DFT results

formula  system  functional  remark  result
Cu (111), bare  reaction AlEt3 → C6H14Al* + H* (by C-H scission; AlEt3 = triethylaluminium) at a full inhibitor layer of butanethiol (bound by BuSH → C4H9S* + ½ H2; 6.1 per nm²), at a gas pressure of 10 Pa, in a 1.48 nm² simulation cell  transition-state theory on rev-vdW-DF2//r2SCAN+rVV10  not checked against measurements; a surface atom is drawn up, over an unknown barrier; from a constrained structure, not a true saddle; the final products' energy is unknown; with estimated vibrations  log10 of the net rate per site in s⁻¹, ignoring competing reactions (150 °C) -30.6; log10 of the net rate per site in s⁻¹, ignoring competing reactions (250 °C) -25.0; log10 of the net rate per site in s⁻¹, ignoring competing reactions (350 °C) -21.1
amorphous HfO2 with 6.7 OH per nm²  reaction O-H* + HfCp(OMe)3 → O-Hf(C5H5)(OMe)2* + MeOH (HfCp(OMe)3 = (cyclopentadienyl)trimethoxohafnium) at a full inhibitor layer of aniline (bound by aniline + OH* → C6H6N* + H2O; 4.2 per nm²), 1.19 nm² cell, gas at 10 Pa  transition-state theory on ωB97M-V//r2SCAN+rVV10  not checked against measurements; a surface atom is drawn up, over an unknown barrier; an unconfirmed saddle; one patch of a glass that a learned potential made; with estimated vibrations  log10 of the net rate per site in s⁻¹, ignoring competing reactions (150 °C) -26.3; log10 of the net rate per site in s⁻¹, ignoring competing reactions (250 °C) -22.7; log10 of the net rate per site in s⁻¹, ignoring competing reactions (350 °C) -20.2
amorphous SiO2 with 4.1 OH per nm²  reaction O-H* + TiBr4 → O-TiBr3* + HBr at a full inhibitor layer of (dimethylamino)trimethylsilane (bound by SiMe3(NMe2) + H* → SiC3H9* + C2H7N; 2.8 per nm²), less one molecule per cell,, 1.45 nm² cell, gas at 10 Pa  transition-state theory on optB88-vdW//r2SCAN+rVV10  not checked against measurements; one patch of a glass that a learned potential made; the slab has a lower form; with estimated vibrations  log10 of the net rate per site in s⁻¹, ignoring competing reactions (250 °C) -1.1; log10 of the net rate per site in s⁻¹, ignoring competing reactions (400 °C) -0.9; log10 of the net rate per site in s⁻¹, ignoring competing reactions (550 °C) -0.8
Mo (110), bare  reaction MoO2Cl2 → MoO2Cl* + Cl* at a full inhibitor layer of benzenethiol (bound by PhSH → C6H5S* + ½ H2; 2.0 per nm²), less one molecule per cell,, at a gas pressure of 10 Pa, in a 1.54 nm² simulation cell  transition-state theory on rev-vdW-DF2//r2SCAN+rVV10  not checked against measurements; an upper limit; with estimated vibrations  log10 of the net rate per site in s⁻¹, ignoring competing reactions (250 °C) 4.2; log10 of the net rate per site in s⁻¹, ignoring competing reactions (400 °C) 4.2; log10 of the net rate per site in s⁻¹, ignoring competing reactions (550 °C) 4.1
amorphous WO₃ surface bearing 4.1 OH groups per square nanometer, a model of the native oxide on W metal  reaction O-H* + MoCl5 → O-MoCl4* + HCl at a full inhibitor layer of ethanol (bound by EtOH + OH* → C2H5O* + H2O; 3.4 per nm²), at a gas pressure of 10 Pa, in a 1.46 nm² simulation cell  transition-state theory on HSE06-D3(BJ)//r2SCAN+rVV10  not checked against measurements; a surface atom is drawn up, over an unknown barrier; from a constrained structure, not a true saddle; one patch of a glass that a learned potential made; the products lie above the transition state; with estimated vibrations  log10 of the net rate per site in s⁻¹, ignoring competing reactions (250 °C) 3.2; log10 of the net rate per site in s⁻¹, ignoring competing reactions (400 °C) 2.6; log10 of the net rate per site in s⁻¹, ignoring competing reactions (550 °C) 2.2
bare Ru(0001)  reaction HfCl4 → HfCl3* + Cl* at a full inhibitor layer of 1-hexene (bound by BuCHCH2 → C6H11* + ½ H2; 4.4 per nm²), 1.57 nm² cell, gas at 10 Pa  transition-state theory on rev-vdW-DF2//r2SCAN+rVV10  not checked against measurements; from a constrained structure, not a true saddle; the inhibitors move aside, over an unknown barrier; the product can fall back, so it assumes a further step that takes 1 s; the top may be a constrained point on the way into the layer; with estimated vibrations  log10 of the net rate per site in s⁻¹, ignoring competing reactions (150 °C) -12.3; log10 of the net rate per site in s⁻¹, ignoring competing reactions (250 °C) -11.9; log10 of the net rate per site in s⁻¹, ignoring competing reactions (350 °C) -12.1
model of the native oxide film on cobalt, wurtzite CoO(0001) with bridging OH at a surface density of 5.7 nm⁻²  reaction O-H* + Ru(EtCp)2 → O-Ru(EtCp)* + EtCpH (Ru(EtCp)2 = bis(ethylcyclopentadienyl)ruthenium) at a full inhibitor layer of (dimethylamino)trimethylsilane (bound by SiMe3(NMe2) + H* → SiC3H9* + C2H7N; 2.8 per nm²), less one molecule per cell,, at a gas pressure of 10 Pa, in a 1.40 nm² simulation cell  transition-state theory on HSE06-D3(BJ)//r2SCAN+rVV10  not checked against measurements; with estimated vibrations  log10 of the net rate per site in s⁻¹, ignoring competing reactions (150 °C) -24.1; log10 of the net rate per site in s⁻¹, ignoring competing reactions (250 °C) -19.7; log10 of the net rate per site in s⁻¹, ignoring competing reactions (350 °C) -16.7
clean (100) surface of TiN  reaction [C4H9S]* + Mo(CO)6 → [C4H9S]Mo(CO)5* + CO at a full inhibitor layer of butanethiol (bound by BuSH → C4H9S* + ½ H2; 5.6 per nm²), at a gas pressure of 10 Pa, in a 1.78 nm² simulation cell  transition-state theory on rev-vdW-DF2//r2SCAN+rVV10  not checked against measurements; from a constrained structure, not a true saddle; its electronic state is in doubt; the final products' energy is unknown; the reference layer relaxed to a lower form; with estimated vibrations  log10 of the net rate per site in s⁻¹, ignoring competing reactions (150 °C) -63.8; log10 of the net rate per site in s⁻¹, ignoring competing reactions (250 °C) -52.0; log10 of the net rate per site in s⁻¹, ignoring competing reactions (350 °C) -43.9
bare W(110)  reaction ZrCl4 → ZrCl3* + Cl* at a full inhibitor layer of aniline (bound by aniline → C6H6N* + ½ H2; 2.7 per nm²), 1.48 nm² cell, gas at 10 Pa  transition-state theory on rev-vdW-DF2//r2SCAN+rVV10  not checked against measurements; the product can fall back, so it assumes a further step that takes 1 s; with estimated vibrations  log10 of the net rate per site in s⁻¹, ignoring competing reactions (150 °C) -2.2; log10 of the net rate per site in s⁻¹, ignoring competing reactions (250 °C) -4.4; log10 of the net rate per site in s⁻¹, ignoring competing reactions (350 °C) -5.9
amorphous Al2O3 with 7.2 OH per nm²  reaction [C8H18O3P]H* + MoCl5 → [C8H18O3P]MoCl4* + HCl at a full inhibitor layer of octylphosphonic acid (bound by OctPO3H2 → OctPO3H2*; 4.5 per nm²), 1.11 nm² cell, gas at 10 Pa  transition-state theory on optB88-vdW//r2SCAN+rVV10  not checked against measurements; a chelated product may be lower; from a constrained structure, not a true saddle; one patch of a glass that a learned potential made; the reference layer relaxed to a lower form; the slab has a lower form; with estimated vibrations  log10 of the net rate per site in s⁻¹, ignoring competing reactions (250 °C) -22.9; log10 of the net rate per site in s⁻¹, ignoring competing reactions (400 °C) -18.4; log10 of the net rate per site in s⁻¹, ignoring competing reactions (550 °C) -15.4
OH/H-terminated Si₀.₅Ge₀.₅(100) (Si-OH and Ge-H on every dimer, alternating from side to side along the row)  reaction O-H* + Ru(EtCp)2 → O-Ru(EtCp)* + EtCpH (Ru(EtCp)2 = bis(ethylcyclopentadienyl)ruthenium) at a full inhibitor layer of (dimethylamino)trimethylsilane (bound by SiMe3(NMe2) + H* → SiC3H9* + C2H7N; 3.3 per nm²), less one molecule per cell,, at a gas pressure of 10 Pa, in a 1.22 nm² simulation cell  transition-state theory on HSE06-D3(BJ)//r2SCAN+rVV10  not checked against measurements; one random arrangement of the alloy; with estimated vibrations  log10 of the net rate per site in s⁻¹, ignoring competing reactions (150 °C) -21.6; log10 of the net rate per site in s⁻¹, ignoring competing reactions (250 °C) -17.9; log10 of the net rate per site in s⁻¹, ignoring competing reactions (350 °C) -15.3
Si(100)-(2×1), with one H on each dimer atom, carrying the product of Ru(dmbd)(CO)3 → Ru(dmbd)(CO)2* + CO  reaction Ru(dmbd)(CO)2* + H2 → Ru(dmbd)(CO)(H2)* + CO, at a gas pressure of 10 Pa, in a 1.18 nm² simulation cell  transition-state theory on optB88-vdW//r2SCAN+rVV10  not checked against measurements; other bonds change too  log10 of the net rate per site in s⁻¹, ignoring competing reactions (150 °C) -17.3; log10 of the net rate per site in s⁻¹, ignoring competing reactions (250 °C) -13.1; log10 of the net rate per site in s⁻¹, ignoring competing reactions (350 °C) -10.2; log10 of the net rate per site in s⁻¹, ignoring competing reactions (450 °C) -8.2